{"formula": "InGaZnO4 (amorphous)", "case": "O atom (bonded to 2 In, 1 Ga and 1 Zn; 3.54 Å from the defect) at an O vacancy (charge +2; the missing O was bonded to 2 In and 1 Ga; nearest metals Ga at 2.4 Å, In at 2.5 Å, In at 2.5 Å, Ga at 3.0 Å and Zn at 3.1 Å)", "xc": "LAK on r2SCAN geometries", "remark": "such values missed their lab check; a learned potential made the glass", "C_Q (e²qQ/h) of ¹⁷O [MHz]": 3.38}
{"formula": "amorphous In-Ga-Zn-O (In:Ga:Zn = 4:1:1)", "case": "O atom (bonded to 4 In at 2.13 to 2.28 Å) (the lower in coupling of 2 such), no defects, quench #2", "xc": "HSE06 on r2SCAN geometries", "remark": "such values missed their lab check; a learned potential made the glass", "C_Q (e²qQ/h) of ¹⁷O [MHz]": -1.89}
{"formula": "amorphous Ga-Zn-O with Ga:Zn = 2:1", "case": "O atom (bonded to 3 Ga; 2.68 Å from the defect) at an O vacancy holding one H (charge -1; as H on metal; the missing O was bonded to 3 Ga; nearest metals Ga at 1.4 Å, Ga at 1.6 Å, Ga at 2.2 Å, Ga at 3.4 Å and Zn at 3.4 Å)", "xc": "r2SCAN meta-GGA", "remark": "such values missed their lab check; a learned potential made the glass; metals trap two of the electrons, and in HSE06 such forms are almost never as stable as charge +1", "C_Q (e²qQ/h) of ¹⁷O [MHz]": 5.87, "quadrupolar asymmetry parameter ηQ": 0.10}
{"formula": "amorphous In-Ga-Zn-O (In:Ga:Zn = 1:4:1)", "case": "O atom (bonded to 2 Ga and 1 Zn; 3.91 Å from the defect) at an O vacancy (charge 0; the missing O was bonded to 1 In and 2 Ga; nearest metals Ga at 1.3 Å, Ga at 1.6 Å, In at 2.2 Å, In at 3.4 Å and Ga at 3.4 Å)", "xc": "r2SCAN meta-GGA", "remark": "such values missed their lab check; a learned potential made the glass; the sign means little, as η is near 1", "C_Q (e²qQ/h) of ¹⁷O [MHz]": 3.85, "quadrupolar asymmetry parameter ηQ": 0.95}